{"formula": "(010) orthorhombic FeB₄ surface", "case": "t_film = 5.3 Å", "xc": "DFT-LDA", "remark": "doubtful", "surface energy γ [J/m2]": 4.30}
{"formula": "rutile TiO₂", "sg": "No. 136", "case": "point defect Oᵢ⁰, 24-atom host supercell, O-rich regime", "xc": "r²SCAN", "formation enthalpy [eV]": 2.10}
{"formula": "CuI", "sg": "No. 156", "case": "nanosheet, 3-layer", "xc": "PBE+D3(BJ)", "electron band mass [m₀]": 0.28}
{"formula": "(110) antifluorite Na₂Te surface", "case": "t_film = 15.5 Å", "xc": "DFT-LDA", "valence band maximum below the vacuum level [eV]": 4.88}